Q: What does DD-RSH-CAM give for a substitutional K impurity at the Mo site in 2H-MoSe2 (P6_3/mmc)?
A: The r_min(K–Se), charge state q = -2 is 2.79 Å and the off-center displacement of K (charge state -2) is 0.03 Å.